Computed values

Q: What does LDA give for niobium molybdenum cobalt silicide (NbMoCo2Si2) (No. 31)?
A: The heat of formation is -0.71 eV/atom.

Q: What does SevenNet-0 (machine-learned potential) give for LiNaO8Cl2 (No. 38)?
A: The heat of formation is -0.58 eV/atom.

Q: What does optB88-vdW give for Ti2Cl3Br3 (No. 146) (remark: doubtful: it includes the strain energy of another functional's geometry)?
A: The heat of formation is -1.77 eV/atom.

Q: What does PBEsol give for TiZrGe2O8 (No. 71)?
A: The heat of formation is -2.47 eV/atom.

Q: What does PBE+D3(BJ) give for hafnium zirconium sulfide (HfZrS4) (No. 10)?
A: The heat of formation is -1.70 eV/atom.

Task: estimate the LAK result for lithium iron silicide (LiFe6Si4) (No. 166) (remark: doubtful: it includes the strain energy of another functional's geometry).
Answer: heat of formation -0.01 eV/atom

Task: estimate the r2SCAN result for Hf2SiGeO8 (Cmmm).
Answer: heat of formation -2.92 eV/atom

Task: estimate the PBEsol result for tin germanide (SnGe3) (No. 122).
Answer: heat of formation 0.14 eV/atom